RuAl2 [I4/mmm], Sb_Ru, on 1 of 9 sublattice sites / r2SCAN+rVV10 (remark: doubtful) / total magnetization of the cell 0.002 μ_B / max. atomic spin moment ms 0.001 μ_B
BaLa2O4 [Fd-3m], Hf substituting for La, 1 in 8 / r2SCAN (remark: doubtful) / total magnetization of the cell 0.698 μ_B / max. atomic spin moment ms 0.082 μ_B
1:2 ordered perovskite Ba3MgTa2O9, Hf_Ta, on 1 of 6 sublattice sites / MVS / total magnetization of the cell 0.998 μ_B / max. atomic spin moment ms 0.110 μ_B
double perovskite Ba2InSbO6, Hg_In, on 1 of 4 sublattice sites / GAM (remark: doubtful) / total magnetization of the cell 0.920 μ_B
Ca2CrN3 [P-1], Na_Ca (site 1 of 2), on 1 of 12 sublattice sites / r2SCAN / total magnetization of the cell 1 μ_B / max. atomic spin moment ms 0.408 μ_B
hexagonal delafossite ScCuO2, Re_Sc, dopant: Re, 25% / r2SCAN / total magnetization of the cell 2 μ_B / max. atomic spin moment ms 1.865 μ_B
ordered Rb2S0.5Se0.5 [R-3m], Ba_Rb (10-fold site), on 1 of 16 sublattice sites / PBEsol (remark: doubtful) / total magnetization of the cell 0.250 μ_B / max. atomic spin moment ms 0.018 μ_B
ilmenite-type ZnSiO3, B_Si, on 1 of 8 sublattice sites / mBJ / total magnetization of the cell 1 μ_B / max. atomic spin moment ms 0.255 μ_B
MgV2O6 [C2/m], Sn substituting for V, 1 in 12 / PBEsol / total magnetization of the cell 1 μ_B / max. atomic spin moment ms 0.526 μ_B
Ba2Cu2HfS5 [C2/m], neutral V_S (next to 2 Cu), cell size N_atoms = 30 / PBEsol (remark: doubtful) / total magnetization of the cell 0.048 μ_B
rutile (TiO2), Br_O, dopant: Br, 12.5% / PBEsol+SOC (remark: doubtful: the moment doesn't fit the electron count, so bands are partly filled on this k-mesh) / total magnetization of the cell 0.568 μ_B / max. atomic spin moment ms 0.213 μ_B / max. abs. orbital moment on a single atom 0.006 μ_B
BaHfN2 [P4/nmm], Si_N (6-fold site), on 1 of 16 sublattice sites / PBEsol (remark: doubtful: the moment doesn't fit the electron count, so bands are partly filled on this k-mesh) / total magnetization of the cell 0.556 μ_B / max. atomic spin moment ms 0.167 μ_B
pyrite-type PbO2 [Pa-3], Cr_Pb, on 1 of 8 sublattice sites / r2SCAN+rVV10 (remark: doubtful: the run may have ended in a false, metastable or unconverged electronic or spin state) / total magnetization of the cell 1.969 μ_B / max. atomic spin moment ms 1.894 μ_B
GdAlO3 perovskite [Pnma], Dy substituting for Gd, 25% Dy / TASK / total magnetization of the cell 26 μ_B / max. atomic spin moment ms 6.752 μ_B
CrRuFeGe [R3m], neutral Fe_Cr, cell size N_atoms = 32 / r2SCAN (remark: doubtful: the moment doesn't fit the electron count, so bands are partly filled on this k-mesh) / total magnetization of the cell 2.869 μ_B / max. atomic spin moment ms 3.022 μ_B
InGaAl5P7 [R3m], neutral V_Al (site 4 of 5), cell size N_atoms = 42 / BEEF-vdW (remark: doubtful) / total magnetization of the cell 0.990 μ_B